- W (110), bare, reaction SiMe3(NEt2) → C7H18NSi* + H* (by C-H scission; SiMe3(NEt2) = (diethylamino)trimethylsilane), surface cell area 1.13 nm², p = 10 Pa: transition-state theory on rev-vdW-DF2//r2SCAN+rVV10 (remark: this method missed its lab check on sticking probabilities; assumes that the H is carried off) log10 of the net rate per site in s⁻¹ at 150 °C, ignoring competing reactions 3.9, log10 of the net rate per site in s⁻¹ at 250 °C, ignoring competing reactions 2.6, log10 of the net rate per site in s⁻¹ at 350 °C, ignoring competing reactions 1.7, log10 of the net rate per site in s⁻¹ at 450 °C, ignoring competing reactions 1.1
- two-atom system of uncharged Zn and As in free space, lowest-energy electronic solution found, vs. two non-interacting atoms: scalar-relativistic PBE0 (remark: not checked against measurements) energy relative to the separated atoms at R = 0.6 Å 866.4 eV, energy relative to the separated atoms at R = 0.7 Å 506.5 eV, energy relative to the separated atoms at R = 0.8 Å 296.2 eV, energy relative to the separated atoms at R = 0.9 Å 171.4 eV, energy relative to the separated atoms at R = 1 Å 102.7 eV, energy relative to the separated atoms at R = 1.1 Å 63.89 eV
- zinc replacing one host atom in the outermost plane of the rhodium (110) surface: r2SCAN+rVV10 on rescaled rev-vdW-DF2 geometries (remark: the same calculation in rev-vdW-DF2 missed its lab check on pure metals) ΔE_sub (Zn from Zn(s), Rh to Rh(s)) -1.41 eV, E_segr from a like site at 5.2 Å depth to this site (negative if exothermic) -0.79 eV
- O-precovered Ru(0001) (θ_O = 0.25 ML, hcp hollows, 2×2) with Cl adsorbed at 7.9 atoms/nm², reaction Cl(g) → Cl(surface), A = 1.01 nm² per surface cell: r2SCAN+rVV10 (remark: this method missed its lab check) average reaction energy from zero to this coverage -3.41 eV
- Na2Si2O5 (amorphous), reaction Si-O + H2O → Si-OH + H-O of one molecule with one Si-O bond, at one 1.63 Å bond picked as typical, with the attacked Si bonded to 4 O, and the leaving O to 2 Si and 1 Na at angles of 117° and 122° to the bond, with the molecule beside it, before it reacts: r2SCAN+rVV10 (remark: a learned potential made the glass; other bonds change too) leaving-group distance d(Si–O_lg) at the attacked Si 1.63 angstrom, distance from the molecule-derived O to the attacked Si site 3.76 angstrom, separation between the incoming molecule's O and the transferred H 0.98 angstrom, interatomic distance between the departing O and the migrating H 4.22 angstrom
- otherwise H-covered Si0.75Ge0.25(001)-2×1, strained to the lattice of Si (−1.0%), reaction SiHCl3(g) → SiHCl2* + Cl* (dissociative adsorption) at the two atoms of one dimer (bare Si and bare Si), 2.36 nm² cell: transition-state theory on rev-vdW-DF2//r2SCAN+rVV10 (remark: r2SCAN+rVV10 missed its lab check on barriers; one random arrangement of the alloy) base-10 logarithm of the per-site rate (s⁻¹, per free site) of barrier crossing from the gas at 1 Torr and 400 °C 1.6, base-10 logarithm of the per-site rate (s⁻¹, per free site) of barrier crossing from the gas at 1 Torr and 600 °C 1.6, base-10 logarithm of the per-site rate (s⁻¹, per free site) of barrier crossing from the gas at 1 Torr and 800 °C 1.6, base-10 logarithm of the per-site rate (s⁻¹, per free site) of barrier crossing from the gas at 1 Torr and 1000 °C 1.6, log10 of the surface reaction rate constant in s⁻¹, starting from the adsorbed state, at 400 °C 10.2, log10 of the surface reaction rate constant in s⁻¹, starting from the adsorbed state, at 600 °C 10.6
- Cu (111), bare, reaction [CHO2]* + HfCp(NMe2)3 → NMe2* + [CHO2]Hf(C5H5)(NMe2)2* (HfCp(NMe2)3 = (cyclopentadienyl)tris(dimethylamido)hafnium) at a full inhibitor layer of HCOOH (bound by HCOOH → CHO2* + ½ H2; 6.7 per nm²), slab cell with a surface area of 1.48 nm²: r2SCAN+rVV10 (remark: a surface atom is drawn up, over an unknown barrier; an unconfirmed saddle) reacting Hf-O distance at the transition state 2.09 angstrom, reacting Hf-N distance at the transition state 3.21 angstrom, reacting N-Cu distance at the transition state 1.93 angstrom, reacting O-Cu distance at the transition state 2.63 angstrom
- amorphous InGaZnO4 (cooled at 3 K/ps), O atom (bonded to 2 In and 2 Ga at 1.94 to 2.31 Å), defect-free, quenched sample 1: LAK on r2SCAN geometries (remark: such values missed their lab check; a learned potential made the glass) NQCC C_Q for ¹⁷O 3.95 MHz
- a-InGaZnO (In:Ga:Zn = 1:1:4), O atom (bonded to 1 In and 3 Zn at 2.00 to 2.23 Å), sample 1, generated by quenching, no defect introduced: r2SCAN (remark: such values missed their lab check; a learned potential made the glass) NQCC C_Q for ¹⁷O 3.49 MHz, electric field gradient asymmetry parameter 0.34
- a single Al adatom on bare tetragonal W2N(001), of the β-Mo2N type: rev-vdW-DF2 (remark: the same calculation in r2SCAN+rVV10 missed its lab check on barriers; the surface is metastable, as it has a lower form) minimum activation energy for surface diffusion by hopping 0.960 eV
- the gas-phase reaction SiCl4(AsH3) → SiCl4 + AsH3: r2SCAN-D4//PBE0-D3(BJ) (remark: not checked against measurements; a ligand is only loosely held) bond dissociation enthalpy at 298 K 1.8 kJ mol⁻¹
- gas-phase reaction [Be(OEt)2]2 → 2 Be(OEt)2: ωB97M-V//PBE0-D3(BJ) (remark: not checked against measurements) dissociation enthalpy ΔH at 298 K 235.7 kJ mol⁻¹, ΔGr at 298 K and 1 bar 169 kJ mol⁻¹, ΔGr at 500 K and 1 bar 123 kJ mol⁻¹, ΔGr at 700 K and 1 bar 79 kJ mol⁻¹
- coherent, periodic multilayer of rock-salt-type SrO and BaO with layers parallel to (001), 1 and 1 cation planes in turn, stress-free, space group P4mm, pseudocubic axes a ≤ b, single domain at 0 K and fixed strain: PBEsol (remark: not checked against measurements; functionals disagree over twofold along one direction; functionals disagree on whether it's polar; the cell is polar, so this may be a frozen ferroelectric's response) orientationally averaged static dielectric constant 40.3, out-of-plane static relative permittivity 24.2, εa(0) 48.4, static permittivity εb 48.4, c-axis static κ 24.2
- substrate-free HfO2 film with a thickness of 6 cation layers, cut parallel to the (100) plane of the polar Pca21 crystal, polar axis: c, adsorbed H2O: 2 per face, cell area: 25 Å²: r2SCAN+rVV10 (remark: the same calculation in HSE06 missed its lab check; sensitive to the arrangement of H; the k-mesh can miss a band edge) depth of the bulk valence band maximum below the average of the two surface vacuum levels 6.24 eV
- bare, unpassivated (100) TiN, O atom (bonded to C, and to Ti of the surface) of intact adsorbed butanal, 0.86 nm⁻² coverage: r2SCAN ΔSCF on r2SCAN+rVV10 geometries (remark: its lab check passed, but had no case like this) O 1s BE (vs. EF, one-point calibration to experiment) 530.53 eV
- two-atom system of uncharged Zr and Ag in free space, b = 0 trajectory on the lowest electronic state found, as a function of relative translational energy: scalar-relativistic MP2 (remark: not checked against measurements) minimum approach distance at an energy of 1000 eV 0.686 angstrom, minimum approach distance at an energy of 3000 eV 0.4844 angstrom
- Gd in place of Ga at the 180° domain wall on (10-10) in wurtzite GaN, the zigzag inversion boundary IDB*, charge 0, one defect per 99 Å² of wall: HSE06 on r2SCAN+rVV10 geometries (remark: not checked against measurements) defect–wall interaction energy, with attraction counted as positive 0.116 eV, absolute value of the defect energy difference between the two domains 0.000 eV
- β-Si3N4 [P63/m], C on Si's site next to O on N's site, charge 0, spin 1/2, on the N site with 3 Si at a mean 1.73 Å, about Cs symmetry, nucleus: O with 2 Si at 1.64 Å, part of the defect, 2.79 Å from the atom with the most spin: HSE06 isotropic ¹⁷O HFCC 0.25 MHz, ¹⁷O anisotropic HFCC A_aniso (A∥ = A_iso + 2A_aniso) -0.36 MHz, ¹⁷O quadrupole coupling constant -5.66 MHz, asymmetry parameter η 0.19, Voronoi spin population of the atom 0.001 electrons
- trigonal intermetallic Cu2Al3 [P-3m1], jump of one matrix copper atom into an adjacent vacant copper site, d = 2.85 Å, Δ(x, y, z) = (0.33, 0.67, 0.32) in fractional coordinates: RPBE (remark: not checked against measurements; another atom leaves its site on the way; the jump passes through an intermediate minimum) saddle-point energy relative to the initial state 1.80 eV
- a free-standing (110) film of 8 cation layers cut from polar orthorhombic (Pca21) ZrO2, polar axis c, with 1 × (O replaced by NH) on each face per 37 Å² cell: PBEsol on r2SCAN+rVV10 geometries (remark: not checked against measurements; sensitive to the arrangement of H) absolute value of the vacuum-level discontinuity across the film 0.01 eV
- corundum (aluminium oxide), Sn on the Al site, net charge -1 e: PBEsol Sn–O interatomic distance (3 closest O neighbours) 2.14 angstrom, stretching force constant between tin and each of its 3 nearest oxygen atoms 7.6 eV/Å², d(Sn–O) for the 4th–6th nearest O atoms 2.41 angstrom, Sn–O stretching force constant for the 4th to 6th nearest O atoms 1.4 eV/Å²
- loss of H⁺ from gas-phase NH2⁺ leaving neutral NH: ωB97M-V//ωB97X-D3(BJ) (remark: not checked against measurements) reaction energy for dissociation at 0 K 6.30 eV
- silver on the boron site in freestanding monolayer h-BN: HSE06 (remark: may be a broken-symmetry spin state; such sites, shapes and spins missed their lab check) overall spin moment when the charge is +1 1 μB
- cubic tantalum mononitride [Fm-3m], C randomly substituted for N, 2.9 defects per 100 lattice sites, i.e. 6% of the N sublattice: PBEsol (remark: the perfect host distorts too) density of states at the Fermi level 0.28 states/(eV atom)
- gaseous B(tBu)Cl2, name: (tert-butyl)dichloroborane: binary-encounter-Bethe (BEB) theory on Hartree-Fock orbitals with an ωB97M-V threshold (remark: not checked against measurements) 100 eV total electron ionisation (EI) cross-section 17.4 Å², 200 eV total electron ionisation (EI) cross-section 13.7 Å², 500 eV total electron ionisation (EI) cross-section 7.99 Å², 1000 eV total electron ionisation (EI) cross-section 4.82 Å²
- orthorhombic disilicon dinitride oxide [Cmc21], Co on the Si site, optimal growth conditions for doping, Co at 0 eV and Si at -1.69 eV on a chemical-potential scale where the pure elements are 0: r2SCAN with HSE06 band edges (remark: not checked against measurements) defect formation energy of the +1 charge state for EF at the valence band edge 3.88 eV, defect formation energy of the 0 charge state for EF at the valence band edge 4.60 eV, defect formation energy of the -1 charge state for EF at the valence band edge 6.57 eV, defect formation energy of the -2 charge state for EF at the valence band edge 10.48 eV, ΔHf (EF = E_VBM + Eg/2) 3.26 eV
- Ta at the Σ11 (113) symmetric tilt boundary about [1-10] in fcc Ir, solute coverage 1.17 atoms/nm²: RPBE (remark: the same calculation in r2SCAN missed its lab check) E_seg at the most stable site (reference: most stable site in bulk Ir, negative = bound) -0.08 eV
- amorphous ternary oxide containing indium and zinc in a mole ratio of 1 to 2, In atom (neighbours O at 2.11, 2.14, 2.16, 2.20, 2.22 and 2.28 Å; nearest metal Zn at 2.92 Å; 2.82 Å from the defect) at interstitial H (charge 0; as H on metal; nearest metals Zn at 1.7 Å, In at 2.0 Å, Zn at 2.3 Å, In at 2.8 Å and In at 2.9 Å): HSE06 on r2SCAN geometries (remark: a learned potential made the glass; the structure isn't a minimum in HSE06; this form is never the stable one in HSE06) site-projected s spin magnetisation (PAW sphere) -0.002 electrons, p-electron spin moment of the atom within its PAW sphere -0.002 electrons, local d spin magnetization in the PAW sphere -0.001 electrons
- elementary step CH3C(CH2)NCCH* → CH3C(CH)NCCH* + H* at the Co/Si-terminated (100) surface of CoSi: rev-vdW-DF2 breaking C-H bond distance at the TS 1.55 angstrom, ν_imag of the transition state (magnitude, slab frozen) 752 cm⁻¹, net adsorbate charge at the transition state from Bader analysis -1.50 e, zero-point energy correction to the forward activation energy -0.13 eV
- Ca-doped monoclinic HfO2 (P21/c) with Ca on 3.12% of cation sites and charge-compensating vacancies on 1.56% of O sites, in-plane lattice fixed to the polar phase's (001) plane at -3% biaxial strain, most stable orientation of this phase, one Hf31CaO63 special quasirandom structure: r2SCAN (remark: not checked against measurements) film energy relative to the polar orthorhombic phase (Pca2_1) film -43.6 meV per formula unit
- interstitial hydrogen in amorphous gallium zinc oxide (Ga:Zn = 1:1): HSE06 (remark: a learned potential made the glass; not checked against measurements; the RPA puts such levels lower in energy) standard deviation over sites of the (+1/-1) transition level (only hydride configurations counted for charge -1) 0.18 eV
- a-InGaZnO (In:Ga:Zn = 5:1:3), O atom (bonded to 1 Ga and 2 Zn; 3.10 Å from the defect) at interstitial H (charge -1; as H on metal; nearest metals Zn at 1.6 Å, Zn at 1.7 Å, Zn at 2.9 Å, In at 2.9 Å and Ga at 3.0 Å): r2SCAN (remark: not checked against measurements; a learned potential made the glass; usually not the lowest form at this charge; without the cell's charged background, about 0.2 eV higher per unit of positive charge; with the core hole its sign may differ) initial-state chemical shift of the O 1s binding energy from its mean in the defect-free film -0.27 eV, initial-state O 1s core-level binding energy shift relative to the same atom in the defect-free structure 0.07 eV